Simulation summary

[MACE-MPA-0 (machine-learned potential)] HgGeSb2Te5 (P3m1), neutral Sb interstitial, 36-atom cell, from the pure elements (remark: doubtful: it includes the strain energy of another functional's geometry): formation enthalpy = 1.71 eV
[PBE] CsPbI2Br perovskite (P4/mmm) (remark: doubtful: the cell and its end members may not have kept one structure): mixing energy relative to CsPbBr3 and CsPbI3 in the Pm-3m structure = 2.479 meV per atom
[PBE+D3(BJ)] Ge2MoCrTe6 (R3), nanosheet, 1 layer thick: valence band maximum below the vacuum level = 4.87 eV
[r²SCAN] NiFe(11-20) surface (P-6m2), t_film = 8.6 Å (remark: doubtful: it includes the strain energy of another functional's geometry): surface energy per unit area = 2.20 J m-2
[PBEsol] TiW2 (Fmmm): cell length a = 3.139 Å, b = 4.491 Å, c lattice constant = 13.34 Å, D_calc = 14.67 g/cm3, ⟨dNN⟩ = 2.711 Å, minimum nearest-neighbour distance = 2.700 Å
[PBE] KYC4(010) surface (C2/m), t_film = 7.7 Å: valence band maximum below the vacuum level = 5.71 eV
[optB88-vdW] FeNi4(100) surface (C2/m), t_film = 7.2 Å: net magnetic moment μ = 1.06 μB per atom
[PBEsol] rhombohedral elemental antimony: cell length a = 4.325 Å, c lattice constant = 11.04 Å, D_calc = 6.784 g/cm3, ⟨dNN⟩ = 2.933 Å, minimum nearest-neighbour distance = 2.933 Å; vs experiment: a = 4.307, c = 11.273 Å (trigonal), density 6.62 g/cm³ (A7)
[SevenNet-l3i5+D3(BJ) (machine-learned potential)] wurtzite InP (P63mc), neutral In vacancy, 36-atom cell, In-rich: formation enthalpy = 3.10 eV
[PBEsol] tantalum disilicide (P3_112), Ni substituting for Si, on 1 of 18 sublattice sites: DOS near EF (about ±0.4 eV) = 0.321 states/eV per atom
[PBE] Sr2TiSnO6(100) surface (I4/m), t_film = 11.3 Å: surface energy per unit area = 0.94 J m-2
[PBEsol] zinc aluminate spinel (Fd-3m): computed band-gap energy = 3.98 eV